When N on P's site next to Zn on Ga's site in zinc-blende GaP (space group F-43m) (charge -1) is calculated with r²SCAN (remark: such values missed their lab check, which had only other elements; one k-point can split like atoms by about 0.3 eV), the Ga 2p ΔBE (initial state, defective minus perfect crystal, 3-atom average at 2.5 Å from the defect center) is 0.00 eV, the P 2p ΔBE (initial state, defective minus perfect crystal, 3-atom average at 3.0 Å from the defect center) is -0.64 eV, the P 2p ΔBE (initial state, defective minus perfect crystal, 5-atom average at 3.9 Å from the defect center) is -0.26 eV, the Ga 2p ΔBE (initial state, defective minus perfect crystal, 5-atom average at 4.1 Å from the defect center) is -0.41 eV and the P 2p ΔBE (initial state, defective minus perfect crystal, 3-atom average at 4.6 Å from the defect center) is -0.25 eV.